Calculated properties

compound & space group & functional & heat of formation [eV atom⁻¹] \\
\hline
Li1 S2 Sb1 & Pnma & BEEF-vdW & -0.78 \\
Au1 Sb1 Sn2 & R$\bar{3}$m & DFT (PBEsol) & -0.10 \\